Sb4SiSe8 (space group F-43m) was studied in r2SCAN+rVV10, where its bulk modulus equals 37 GPa.
Al2Fe3B2 (space group Cmmm) was studied in r²SCAN, where its bulk modulus equals 173 GPa.
ZrRhSn (space group P-62c) was studied in r²SCAN, where its bulk modulus equals 155 GPa.
Th5Nd (space group P4/mmm) was studied in r²SCAN, where its bulk modulus equals 51 GPa.
Fe4CaB4 (space group P42/n) was studied in r²SCAN, where its bulk modulus equals 157 GPa.
Within r²SCAN, Be2MgTe3 (space group Cc) is found to have a bulk modulus of 50 GPa.
MgThC (space group P4/nmm) was studied in r²SCAN, where its bulk modulus equals 82 GPa.
Ti4TaRe (space group P4/mmm) was studied in r²SCAN, where its bulk modulus equals 146 GPa.
Mn6SiB2 (space group Immm) was studied in r²SCAN, where its bulk modulus equals 146 GPa.
BiZr5 (space group R32) was studied in r²SCAN, where its bulk modulus equals 98 GPa.
Within r2SCAN+U, V15TiO24 (space group P1) is found to have a bulk modulus of 218 GPa.
Within r2SCAN+rVV10, InLiK2As2 (space group Cmce) is found to have a bulk modulus of 29 GPa.
Ba2V3O9 (space group P21) was studied in r2SCAN+U, where its bulk modulus equals 54 GPa.
Within r²SCAN, D019 PtCo3 is found to have a bulk modulus of 229 GPa.
Sc2TeS2 (space group Immm) was studied in r2SCAN+rVV10, where its bulk modulus equals 57 GPa.
Within r²SCAN, La3Nb2N6 (space group I4/mmm) is found to have a bulk modulus of 165 GPa.
Within r²SCAN, Pd4Y3As4 (space group Immm) is found to have a bulk modulus of 116 GPa.
Within r²SCAN, In8IrSc2 (space group P4/mmm) is found to have a bulk modulus of 77 GPa.
Within r2SCAN+U, Mn3Rb2O4 (space group C2/c) is found to have a bulk modulus of 52 GPa.
Al4Y2Ba6O15 (space group P2/c) was studied in r²SCAN, where its bulk modulus equals 104 GPa. When Al4Y2Ba6O15 (phase not stated) is measured, the bulk modulus is 89.8 GPa (ceramic).
swedenborgite Fe4CaBaO7 (space group Pna21) was studied in r2SCAN+U, where its bulk modulus equals 99 GPa.
Within r2SCAN+U, Magnéli phase V4O7 is found to have a bulk modulus of 217 GPa.
Within r²SCAN, Ga2Ti6N (space group P4/mmm) is found to have a bulk modulus of 142 GPa.
Co8H (space group P-3m1) was studied in r²SCAN, where its bulk modulus equals 215 GPa.